We ran LC-ωPBE-D3(BJ)/SMD//B3LYP-D4 on the aqueous cleavage of the Si-O bond of Si(OH)2-O in the ring Si(OH)2O(SiH2O)2 (a cluster model of strained SiO2) by two HF (3 further explicit waters, etchant at 1 mol/L, its parts already together, an alternative to the lowest path found, associative path) (remark: this method missed its lab check) and found that its Gibbs energy of activation at 25 °C taken as the largest increase from the reactants or any preceding minimum is 60.5 kJ/mol. We ran r2SCAN-D4/SMD//B3LYP-D4 on the aqueous oxidation of the Ge-Ge bond of Ge(OH)2F-GeH3 (a cluster model of germanium) by peracetic acid (3 further explicit waters, etchant at 1 mol/L, multistep oxidation) (remark: this method missed its lab check; ωB97M-V's barriers for Ge and SiGe are far above those from measured etch rates) and found that its Gibbs energy of activation at 25 °C taken as the largest increase from the reactants or any preceding minimum is 50.8 kJ/mol and its log10 of the reaction rate per bond in 1/s from the Eyring equation at 25 °C with 1 M etchant is 3.9. When the attack of aqueous OH⁻ that breaks the Si–Si bond of the Si cluster model SiH₃-SiH₃ (with 4 extra explicit water molecules and 1 M etchant, via an associative route) is calculated with ωB97M-V/C-PCM//B3LYP-D4 (remark: this method missed its lab check), the Gibbs energy of activation at 25 °C taken as the largest increase from the reactants or any preceding minimum is 40.6 kJ/mol and the log10 of the reaction rate per bond in 1/s from the Eyring equation at 25 °C with 1 M etchant is 5.7. We ran r2SCAN-D4/SMD//B3LYP-D4 on Ge-Si bond breaking by H2O, with assistance from NH₃, in the water-solvated Ge(SiH₃)₃-SiH₃ cluster model of SiGe (microsolvated by 3 extra waters, 1 mol/L etchant, direct reaction without forming an adduct, not the most favorable path found) (remark: this method missed its lab check; ωB97M-V's barriers for Ge and SiGe are far above those from measured etch rates) and found that its Gibbs energy of activation at 25 °C taken as the largest increase from the reactants or any preceding minimum is 177.0 kJ/mol. We ran LC-ωPBE-D3(BJ)/SMD//B3LYP-D4 on Si-Si bond cleavage in SiF₃-SiH₂SiH₃ (a cluster model of silicon) by HF₂⁻ in aqueous solution (with 3 extra explicit water molecules and 1 M etchant, via an associative route) (remark: this method missed its lab check) and found that its Gibbs energy of activation at 25 °C taken as the largest increase from the reactants or any preceding minimum is 74.5 kJ/mol and its log10 of the reaction rate per bond in 1/s from the Eyring equation at 25 °C with 1 M etchant is -0.3. When the aqueous oxidation of the Si-H bond of Si(SiH3)F2-H (a cluster model of silicon) by ClO⁻ (3 further explicit waters, etchant at 1 mol/L, an alternative to the lowest path found, multistep oxidation) is calculated with DLPNO-CCSD(T)/CBS//B3LYP-D4 plus ωB97M-V/SMD solvation (remark: this method missed its lab check; rough, as a constrained structure stands in for a saddle; only the oxidant's O transfer was searched, and its Cl transfer may be much faster), the Gibbs energy of activation at 25 °C taken as the largest increase from the reactants or any preceding minimum is 45.9 kJ/mol. When the Si–N bond-breaking reaction between OH⁻ and a cluster mimicking silicon nitride (SiF₃-NHSiH₃) under aqueous conditions (with 4 extra explicit water molecules and 1 M etchant, via an associative route) is calculated with ωB97M-V/C-PCM//B3LYP-D4 (remark: this method missed its lab check; ωB97M-V's Si-N barriers are far below those from measured etch rates), the Gibbs energy of activation at 25 °C taken as the largest increase from the reactants or any preceding minimum is 58.3 kJ/mol and the log10 of the reaction rate per bond in 1/s from the Eyring equation at 25 °C with 1 M etchant is 2.6. When aqueous hydrolysis of the silicon–nitrogen bond by H2O in silicon nitride modeled as the SiF₃-NHSiH₃ cluster (associative pathway in pure water, 6 extra explicit H2O) is calculated with PBE0-D3(BJ)/SMD//B3LYP-D4 (remark: this method missed its lab check; rough, as its top isn't a saddle; ωB97M-V's Si-N barriers are far below those from measured etch rates), the Gibbs energy of activation at 25 °C taken as the largest increase from the reactants or any preceding minimum is 25.6 kJ/mol and the log10 of the reaction rate per bond in 1/s from the Eyring equation for pure water at 25 °C is 8.3. We ran r2SCAN-D4/SMD//B3LYP-D4 on the wet-etch step in which aqueous NH₂O⁻ breaks the Si-H bond of the silicon model cluster Si(SiH₃)₂F-H (1 M etchant, 3 more waters treated explicitly, associative channel, distinct from the lowest-lying path found) (remark: this method missed its lab check; rough, as a constrained structure stands in for a saddle) and found that its Gibbs energy of activation at 25 °C taken as the largest increase from the reactants or any preceding minimum is 66.1 kJ/mol. When H₂PO₄⁻-mediated Ta–O bond scission in the Ta₂O₅ model cluster TaO(OH)₂-OTaO(OH)₂ in water (with 3 extra explicit water molecules and 1 M etchant, route where the new group first attaches to the metal) is calculated with PBE0-D3(BJ)/SMD//B3LYP-D4 (remark: this method missed its lab check; the metal has fewer neighbors than in many solids, so may react far more easily than its film; the metal may hold too few waters; ωB97M-V's barriers on metals are below measured ones; forms with a further bridge, which can be much lower, were left out), the Gibbs free energy barrier at 25 °C (largest rise from the reactants or any preceding minimum, including off-path minima) is 54.8 kJ/mol and the log10 of the reaction rate per bond in 1/s from the Eyring equation at 25 °C with 1 M etchant is 3.2. When the Si–N bond-breaking reaction between H₃PO₄ and SiF₃-NHSiH₃ (silicon nitride in the cluster approximation) under aqueous conditions (1 extra explicit water, etchant concentration 1 mol dm⁻³, secondary associative pathway (the lowest path found is another)) is calculated with PBE0-D3(BJ)/SMD//B3LYP-D4 (remark: this method missed its lab check; ωB97M-V's Si-N barriers are far below those from measured etch rates), the Gibbs energy of activation at 25 °C taken as the largest increase from the reactants or any preceding minimum is 45.6 kJ/mol. We ran PBE0-D3(BJ)/SMD//B3LYP-D4 on the reaction of GeH(SiH₃)₂–SiH₃ (model compound for SiGe) with HF and the H₃O⁺ ion that cleaves the Ge–Si linkage in water (3 explicit H2O added, c(etchant) = 1 mol/L, etchant parts already associated, dissociative) (remark: this method missed its lab check; ωB97M-V's barriers for Ge and SiGe are far above those from measured etch rates) and found that its Gibbs energy of activation at 25 °C taken as the largest increase from the reactants or any preceding minimum is 187.2 kJ/mol and its log10 of the Eyring rate constant per bond (s⁻¹) at 25 °C and 1 M preassociated etchant is -20.0.